DFT results

Task: estimate the r²SCAN result for CaFe4Si2 (space group P42/mnm).
Answer: maximum on-site magnetic moment 2.60 μB, saturation magnetization 1.11 T, abs(P(EF)) 25 % and magnetic energy difference ΔE = E_other − EFM (lowest-energy other order) 13 meV per magnetic atom

Task: estimate the r²SCAN result for AgSb2O6 (space group C2/m).
Answer: maximum on-site magnetic moment 0.47 μB, saturation magnetization 0.00 T and magnetic energy difference ΔE = E_other − EFM (lowest-energy other order) -38 meV per magnetic atom

Q: What does r²SCAN give for NaCa3Zr4N8 (space group R-3m) (remark: the magnetic order is undecided)?
A: The maximum on-site magnetic moment is 0.12 μB, the saturation magnetization is 0.04 T and the abs(P(EF)) is 49 %.

Task: estimate the r²SCAN result for MnAs2O6 (space group P-31m).
Answer: maximum on-site magnetic moment 4.30 μB, saturation magnetization 0.00 T and magnetic energy difference ΔE = E_other − EFM (lowest-energy other order) -8 meV per magnetic atom

Q: What does r2SCAN+U give for Y3VO6 (space group R-3) (remark: the magnetic order is undecided)?
A: The maximum on-site magnetic moment is 1.59 μB, the saturation magnetization is 0.17 T and the magnetic energy difference ΔE = E_other − EFM (lowest-energy other order) is 0.0 meV per magnetic atom.

Task: estimate the r²SCAN result for Ca3N4 (space group P-1).
Answer: maximum on-site magnetic moment 0.24 μB, saturation magnetization 0.00 T and magnetic energy difference ΔE = E_other − EFM (lowest-energy other order) -26 meV per magnetic atom

Task: estimate the r2SCAN+rVV10 result for Sr8Ni11Rh (space group P-3m1) (remark: the magnetic order is undecided).
Answer: maximum on-site magnetic moment 0.42 μB, saturation magnetization 0.06 T, abs(P(EF)) 20 % and magnetic energy difference ΔE = E_other − EFM (lowest-energy other order) 2 meV per magnetic atom

Task: estimate the r²SCAN result for Tm2ZrNi2 (space group C2/m) (remark: 4f moments left out).
Answer: maximum on-site magnetic moment 0.07 μB, saturation magnetization 0.04 T and abs(P(EF)) 13 %

Task: estimate the HSE result for Bi12Ta3ReO28 (space group P1) (remark: the magnetic order is undecided).
Answer: maximum on-site magnetic moment 0.79 μB and saturation magnetization 0.04 T

Q: What does r²SCAN give for Gd9BiO15 (space group P-1) (remark: the magnetic order is undecided)?
A: The maximum on-site magnetic moment is 6.84 μB, the saturation magnetization is 0.00 T and the magnetic energy difference ΔE = E_other − EFM (lowest-energy other order) is -4 meV per magnetic atom.

Q: What does r2SCAN+rVV10 give for YNb4Se8 (space group P63/mmc) (remark: the magnetic order is undecided)?
A: The maximum on-site magnetic moment is 0.10 μB, the saturation magnetization is 0.02 T, the abs(P(EF)) is 22 % and the magnetic energy difference ΔE = E_other − EFM (lowest-energy other order) is 2 meV per magnetic atom.

Task: estimate the r2SCAN+U result for Y2NiHfO6 (space group P21/c).
Answer: maximum on-site magnetic moment 1.71 μB, saturation magnetization 0.00 T and magnetic energy difference ΔE = E_other − EFM (lowest-energy other order) -3 meV per magnetic atom

Task: estimate the r²SCAN result for Cu4FeIn3Te8 (space group P-4).
Answer: maximum on-site magnetic moment 3.51 μB, saturation magnetization 0.00 T and magnetic energy difference ΔE = E_other − EFM (lowest-energy other order) -83.5 meV per magnetic atom

Task: estimate the r2SCAN+rVV10 result for RbY21Ni14Si14Cl14 (space group P-3) (remark: the magnetic order is undecided).
Answer: maximum on-site magnetic moment 0.09 μB, saturation magnetization 0.01 T, abs(P(EF)) 14 % and magnetic energy difference ΔE = E_other − EFM (lowest-energy other order) 2 meV per magnetic atom

Task: estimate the r²SCAN result for Mn2Fe7Si3 (space group P-3m1).
Answer: maximum on-site magnetic moment 2.65 μB, saturation magnetization 0.00 T, abs(P(EF)) 0.00 % and magnetic energy difference ΔE = E_other − EFM (lowest-energy other order) -15 meV per magnetic atom

Task: estimate the r²SCAN result for NaCo2S2 (space group Pnma).
Answer: maximum on-site magnetic moment 1.98 μB, saturation magnetization 0.04 T and abs(P(EF)) 4 %

Task: estimate the r²SCAN result for Ta2FeOsAl2 (space group C2/m).
Answer: maximum on-site magnetic moment 2.50 μB, saturation magnetization 0.32 T, abs(P(EF)) 9 % and magnetic energy difference ΔE = E_other − EFM (lowest-energy other order) 37 meV per magnetic atom

Task: estimate the r2SCANh result for Sr2MnGe3(PO4)6 (space group P-1) (remark: the magnetic order is undecided).
Answer: maximum on-site magnetic moment 4.30 μB, saturation magnetization 0.14 T and magnetic energy difference ΔE = E_other − EFM (lowest-energy other order) 0.0 meV per magnetic atom

Q: What does r²SCAN give for Ce6InO12 (space group P-3m1) (remark: the magnetic order is undecided)?
A: The maximum on-site magnetic moment is 0.38 μB, the saturation magnetization is 0.04 T, the abs(P(EF)) is 96 % and the magnetic energy difference ΔE = E_other − EFM (lowest-energy other order) is 0.0 meV per magnetic atom.

Task: estimate the r²SCAN result for Ta6V8Ge3C10As3 (space group Pm) (remark: the magnetic order is undecided).
Answer: maximum on-site magnetic moment 0.33 μB, saturation magnetization 0.03 T, abs(P(EF)) 1 % and magnetic energy difference ΔE = E_other − EFM (lowest-energy other order) 0.0 meV per magnetic atom

Task: estimate the r²SCAN result for Fe3Zn (space group P42/mcm).
Answer: maximum on-site magnetic moment 2.80 μB, saturation magnetization 1.87 T, abs(P(EF)) 39 % and magnetic energy difference ΔE = E_other − EFM (lowest-energy other order) 87 meV per magnetic atom

Q: What does r²SCAN give for V5MoNi2 (space group P-4m2)?
A: The maximum on-site magnetic moment is 0.36 μB, the saturation magnetization is 0.18 T, the abs(P(EF)) is 47 % and the magnetic energy difference ΔE = E_other − EFM (lowest-energy other order) is 4.9 meV per magnetic atom.

Task: estimate the r²SCAN result for V2Mo2O7 (space group P-1).
Answer: maximum on-site magnetic moment 1.29 μB, saturation magnetization 0.40 T, abs(P(EF)) 74 % and magnetic energy difference ΔE = E_other − EFM (lowest-energy other order) 10 meV per magnetic atom

Task: estimate the r²SCAN result for Bi3Mn3O11 (space group Pn-3).
Answer: maximum on-site magnetic moment 2.45 μB, saturation magnetization 0.50 T and magnetic energy difference ΔE = E_other − EFM (lowest-energy other order) 35 meV per magnetic atom

Q: What does r²SCAN give for SrLa3V4O12 (space group Pm)?
A: The maximum on-site magnetic moment is 1.29 μB, the saturation magnetization is 0.00 T, the abs(P(EF)) is 0.00 % and the magnetic energy difference ΔE = E_other − EFM (lowest-energy other order) is -19 meV per magnetic atom.

Q: What does r²SCAN give for Ba3IrC (space group Pmmm) (remark: the magnetic order is undecided)?
A: The maximum on-site magnetic moment is 0.12 μB, the saturation magnetization is 0.06 T and the abs(P(EF)) is 1 %.

Q: What does r²SCAN give for TaFeIr2Al2 (space group P-3m1)?
A: The maximum on-site magnetic moment is 1.75 μB, the saturation magnetization is 0.00 T, the abs(P(EF)) is 0.00 % and the magnetic energy difference ΔE = E_other − EFM (lowest-energy other order) is -56 meV per magnetic atom.

Task: estimate the r2SCAN+U result for NiSnO3 (space group R3c).
Answer: maximum on-site magnetic moment 1.68 μB, saturation magnetization 0.00 T and magnetic energy difference ΔE = E_other − EFM (lowest-energy other order) -17 meV per magnetic atom

Task: estimate the r2SCAN+U+rVV10 result for CaCu3O4 (space group Pm-3n).
Answer: maximum on-site magnetic moment 0.59 μB, saturation magnetization 0.00 T and magnetic energy difference ΔE = E_other − EFM (lowest-energy other order) -75 meV per magnetic atom

Task: estimate the r2SCAN+D4 result for TiV2Te3 (space group P6322).
Answer: maximum on-site magnetic moment 2.52 μB, saturation magnetization 0.00 T, abs(P(EF)) 0.00 % and magnetic energy difference ΔE = E_other − EFM (lowest-energy other order) -119 meV per magnetic atom

Task: estimate the r2SCAN+rVV10 result for CaY7Si8Te24 (space group R3) (remark: the magnetic order is undecided).
Answer: maximum on-site magnetic moment 0.07 μB, saturation magnetization 0.01 T and abs(P(EF)) 91 %

Q: What does r²SCAN give for LaSc3Ge2 (space group P4/nmm)?
A: The maximum on-site magnetic moment is 0.30 μB, the saturation magnetization is 0.16 T, the abs(P(EF)) is 78 % and the magnetic energy difference ΔE = E_other − EFM (lowest-energy other order) is 4 meV per magnetic atom.